Simulation summary

Within RPBE, HfMoZrTi2N5 (space group Cm) (remark: doubtful: it includes the strain energy of another functional's geometry) is found to have an energy of mixing from Hf2ZrTi2N5 and Mo2ZrTi2N5 in the C2/m structure of -6.610 meV/atom.